First-principles data

Crystal, Symmetry, Theory, Result
tetragonal Ra4CaCl10, I4/m, r2SCAN+rVV10, chlorine 3p occupation number per atom 5.8; occupied Cl 3p band center relative to the valence band maximum -0.93 eV
SnAs2Se4, Cmcm, r²SCAN, selenium 4p occupation number per atom 4.3; occupied Se 4p band center relative to the valence band maximum -2.85 eV
LaIrSb, I41md, r2SCAN+rVV10, lanthanum 5d occupation number per atom 2.0; occupied La 5d band center relative to the Fermi level -2.60 eV; lanthanum 4f occupation number per atom 0.2; occupied La 4f band center relative to the Fermi level -1.56 eV; iridium 5d occupation number per atom 8.2; occupied Ir 5d band center relative to the Fermi level -2.27 eV
B20 iron monosilicide, -, r²SCAN, iron 3d occupation number per atom 7.1; occupied Fe 3d band center relative to the Fermi level -2.31 eV; silicon 3p occupation number per atom 2.9; occupied Si 3p band center relative to the Fermi level -5.08 eV
monoclinic Tl2CmP2S7, C2/m, r2SCAN+rVV10, thallium 6s occupation number per atom 1.9; occupied Tl 6s band center relative to the valence band maximum -3.77 eV; thallium 6p occupation number per atom 0.8; number of electrons in occupied 6d states per curium atom 1.8; number of electrons in occupied 5f states per curium atom 7.1; centre of the filled Cm 5f band with respect to the valence band maximum -2.47 eV
tetragonal RhHg2, P4/mmm, r²SCAN, rhodium 4d occupation number per atom 8.7; occupied Rh 4d band center relative to the Fermi level -1.78 eV; mercury 5d occupation number per atom 9.9; occupied Hg 5d band center relative to the Fermi level -7.27 eV
hexagonal cerium sesquioxide, -, r2SCAN+U, cerium 5d occupation number per atom 1.2; occupied Ce 5d band center relative to the valence band maximum -4.70 eV; cerium 4f occupation number per atom 1.2; occupied Ce 4f band center relative to the valence band maximum -0.44 eV; oxygen 2p occupation number per atom 4.8; occupied O 2p band center relative to the valence band maximum -4.12 eV
monoclinic Li2ThGeSe4, P2/m, r²SCAN, selenium 4p occupation number per atom 4.7; occupied Se 4p band center relative to the valence band maximum -2.45 eV
hexagonal Ag6InSb, P-6m2, r²SCAN, antimony 5s occupation number per atom 1.8; occupied Sb 5s band center relative to the Fermi level -9.45 eV; antimony 5p occupation number per atom 3.8; occupied Sb 5p band center relative to the Fermi level -3.56 eV
orthorhombic Cd2UOsO8, Cmmm, r²SCAN, osmium 5d occupation number per atom 5.1; occupied Os 5d band center relative to the valence band maximum -5.27 eV; oxygen 2p occupation number per atom 4.8; occupied O 2p band center relative to the valence band maximum -3.98 eV
orthorhombic La2Pt4In3, Cmce, r²SCAN, lanthanum 5d occupation number per atom 2.1; occupied La 5d band center relative to the Fermi level -2.99 eV; lanthanum 4f occupation number per atom 0.2; occupied La 4f band center relative to the Fermi level -2.33 eV; platinum 5d occupation number per atom 9.0; occupied Pt 5d band center relative to the Fermi level -3.43 eV
monoclinic Rb3Sc2PaS6, C2/m, r2SCAN+rVV10, sulfur 3p occupation number per atom 4.9; occupied S 3p band center relative to the Fermi level -4.30 eV
cubic Pb2MgTeO6, Fm-3m, r²SCAN, lead 6s occupation number per atom 1.9; occupied Pb 6s band center relative to the valence band maximum -5.44 eV; lead 6p occupation number per atom 0.9; occupied Pb 6p band center relative to the valence band maximum -2.93 eV; tellurium 5s occupation number per atom 0.6; occupied Te 5s band center relative to the valence band maximum -9.31 eV
orthorhombic La8In2Sn, Immm, r²SCAN, lanthanum 5d occupation number per atom 2.2; occupied La 5d band center relative to the Fermi level -1.17 eV; lanthanum 4f occupation number per atom 0.1; occupied La 4f band center relative to the Fermi level -0.84 eV; indium 5s occupation number per atom 1.2; occupied In 5s band center relative to the Fermi level -5.34 eV
Sr2Ga5Al3, Ibam, r²SCAN, gallium 4s occupation number per atom 1.1; occupied Ga 4s band center relative to the Fermi level -6.66 eV; gallium 4p occupation number per atom 2.4; occupied Ga 4p band center relative to the Fermi level -3.25 eV; aluminum 3p occupation number per atom 2.2; occupied Al 3p band center relative to the Fermi level -3.52 eV
monoclinic Sc2InGe, P21/m, r²SCAN, germanium 4s occupation number per atom 1.4; occupied Ge 4s band center relative to the Fermi level -8.66 eV; germanium 4p occupation number per atom 3.2; occupied Ge 4p band center relative to the Fermi level -2.65 eV